Simulation summary

- rhombohedral indium gallium zinc oxide in #160, strontium at the zinc position, ordered structure, neutral charge state, defect concentration 1×10²⁰ cm⁻³: HSE06 (partly with r²SCAN force constants) + T-matrix and Boltzmann transport (remark: the same calculation in r2SCAN missed its lab check; the real, disordered material conducts heat much less well) κ_L (⊥ c, 300 K) 19.0 W/m-K, phonon thermal conductivity parallel to the c-axis at room temperature 12.4 W/m-K
- 4H-silicon carbide in #186, zinc at the silicon position, polytype 4H, site Si_h, q = -1, unpaired electrons: 1, N_def = 1E20 cm^-3, carrier scattering excluded, direction-averaged: r²SCAN + T-matrix and Boltzmann transport (remark: this method missed its lab check on dopants that give free carriers; the defect's scattering is probably a little low; leaves out scattering by the defect's spin or reorientation; rough, as its electronic state depends on the k-points) lattice thermal conductivity at room temperature with defect scattering from force-constant changes only 238 W/m-K